Computed values

A Ga atom (bonded to 4 O; 2.49 Å from the defect) at interstitial H (charge +1; as a hydroxyl; nearest metals Ga at 2.4 Å, Ga at 2.5 Å, In at 2.7 Å, Ga at 2.8 Å and In at 3.5 Å) in amorphous InGaZnO4 of low density (5.53 g/cm³) was studied in r2SCAN meta-GGA (remark: such values missed their lab check; a learned potential made the glass), where its ⁷¹Ga quadrupolar coupling constant C_Q equals -22.6 MHz and its quadrupole asymmetry parameter η equals 0.66.
Within r2SCAN meta-GGA, a Ga atom (with a share of the trapped electrons; neighbours O at 1.81 and 1.87 Å; nearest metal In at 2.80 Å; 2.3 Å from the defect) at an O vacancy holding one H (charge -1; as H on metal; the missing O was bonded to 1 In, 1 Ga and 2 Zn; nearest metals Zn at 2.0 Å, In at 2.1 Å, Zn at 2.3 Å, Ga at 2.4 Å and Zn at 2.9 Å) in a-InGaZnO (In:Ga:Zn = 5:1:6) (remark: such values missed their lab check; a learned potential made the glass; it may ionize in a larger cell; metals trap two of the electrons, and in HSE06 such forms are almost never as stable as charge +1) is found to have a ⁷¹Ga quadrupolar coupling constant C_Q of 49.0 MHz and a quadrupole asymmetry parameter η of 0.33.
Within r2SCAN with semicore states, a Ga atom (bonded to 5 O at 1.86 to 2.10 Å) in amorphous Ga-Zn mixed oxide with a molar Ga-to-Zn ratio of 5:1 (defect-free, melt-quenched sample 2) (remark: such values missed their lab check; a learned potential made the glass) is found to have a ⁷¹Ga quadrupolar coupling constant C_Q of -17.8 MHz.
Within LAK on r2SCAN geometries, a Ga atom (bonded to 4 O; 3.70 Å from the defect) at an O vacancy holding one H (charge +1; as H on metal; the missing O was bonded to 2 In, 1 Ga and 1 Zn; nearest metals In at 2.1 Å, In at 2.2 Å, Ga at 2.2 Å, Zn at 2.6 Å and Zn at 3.6 Å) in a-InGaZnO (In:Ga:Zn = 1:3:2) (remark: such values missed their lab check; a learned potential made the glass) is found to have a ⁷¹Ga quadrupolar coupling constant C_Q of 9.8 MHz.
Within r2SCAN meta-GGA, a Ga atom (bonded to 4 O at 1.84 to 1.93 Å) in amorphous In-Ga-Zn oxide (In:Ga:Zn = 2:2:1) (defect-free, quenched sample 6) (remark: such values missed their lab check; a learned potential made the glass) is found to have a ⁷¹Ga quadrupolar coupling constant C_Q of 12.3 MHz and a quadrupole asymmetry parameter η of 0.88.
A Ga atom (bonded to 4 O; 3.23 Å from the defect) at an O vacancy (charge +2; the missing O was bonded to 2 In, 1 Ga and 1 Zn; nearest metals Ga at 2.1 Å, Zn at 2.4 Å, In at 2.4 Å, In at 2.6 Å and Ga at 3.2 Å) in a-InGaZnO (In:Ga:Zn = 2:1:2) was studied in HSE06 on r2SCAN geometries (remark: such values missed their lab check; a learned potential made the glass), where its ⁷¹Ga quadrupolar coupling constant C_Q equals -24.7 MHz.
A Ga atom (bonded to 5 O at 1.79 to 2.34 Å) in a-InGaZnO (In:Ga:Zn = 1:2:1) (defect-free, melt-quenched sample 2) was studied in r2SCAN with semicore states (remark: such values missed their lab check; a learned potential made the glass), where its ⁷¹Ga quadrupolar coupling constant C_Q equals -31.7 MHz.
A Ga atom (bonded to 4 O; 3.58 Å from the defect) at interstitial H (charge -1; as H on metal; nearest metals Ga at 1.7 Å, Ga at 1.8 Å, Ga at 3.2 Å, Ga at 3.3 Å and Ga at 3.6 Å) in amorphous Ga-Zn mixed oxide with a molar Ga-to-Zn ratio of 2:1 was studied in r2SCAN meta-GGA (remark: such values missed their lab check; a learned potential made the glass; usually not the lowest form at this charge; includes a lasting rearrangement of the glass; the sign means little, as η is near 1), where its ⁷¹Ga quadrupolar coupling constant C_Q equals 11.8 MHz and its quadrupole asymmetry parameter η equals 0.92.